Calculated properties

When Sr3ScInSb4 [Pmn21] is calculated with HSE06 hybrid DFT, the calculated direct band gap is 1.11 eV and the crystallographic density D_x is 4.82 g/cm3.
We ran r2SCAN meta-GGA on monoclinic SrCuRuO5 [C2/c, No. 15] and found that its largest atomic magnetic moment is 1.50 μ_B, its magnetisation μ_0M is 0.00 T and its ferromagnetic stabilization energy relative to the lowest competing magnetic order is -78 meV per magnetic atom.